Simulation summary

We ran HSE06 on r2SCAN geometries on an O atom (bonded to 2 In and 2 Zn; 2.76 Å from the defect) at an O vacancy holding two H (charge +2; as one H on metal and a hydroxyl; the missing O was bonded to 3 In and 1 Ga; nearest metals In at 2.1 Å, In at 2.2 Å, Ga at 2.3 Å, In at 2.4 Å and Ga at 3.4 Å) in InGaZnO4 in the amorphous phase (remark: such values missed their lab check; a learned potential made the glass) and found that its ¹⁷O C_Q is 1.98 MHz.